crystal  space group  theory  result
CaInPdPt  #216  r²SCAN  electrons per atom (filled shells, In 5p) 2.3; band centre from the Fermi level (filled shells, In 5p) -3.08 eV
LaCeVN4  Cmcm  r²SCAN  mean Bader charge (La) 1.94 e; mean Bader charge (Ce) 2.03 e; mean Bader charge (V) 1.99 e; mean Bader charge (N) -1.49 e
Br2EuH2Sr  #99  r²SCAN  electron density of states mass 0.39 m_e; effective density of conduction states at 300 K 6.1e+18 per cm³; distance to the next conduction band of its spin 0.76 eV; distance to the conduction bottom of the other spin 0.20 eV; hole density of states mass 31 m_e; effective density of valence states at 300 K 4.4e+21 per cm³
MnO3Zr  #148  r²SCAN+U  largest spin moment within a sphere 4.23 μB
Fe3Li4O16V3W2  #1  r²SCAN+U  sizes of spin moments (with spin-orbit coupling, V) 1.46 μB; net spin moment (with spin-orbit coupling) 1.00 μB per formula unit
Ga2Ni3Sr  #191  r²SCAN  resistivity times mean free path along worst axis 50.9 ×10⁻¹⁶ Ω m²
GaNb4Ni  #124  r²SCAN  colour CIELAB (L*) 81; colour CIELAB (a*) 1; colour CIELAB (b*) 4; colour CIELAB (C*) 5
Na3Y2MnS6  C2/m  r²SCAN shifted to the HSE06 gap  calculated onset above band gap 0.25 eV; onset of direct absorption at 10 per μm 2.36 eV; direct absorption at 589 nm 7.5 per μm; efficiency of an ideal solar cell 0.5 μm thick by direct absorption 15.4 %